Compound  Symmetry  Theory  Average volume per atom [Å^3/atom]
RhSn4  I41/acd  PET-OMAD-S (machine-learned potential)  22.6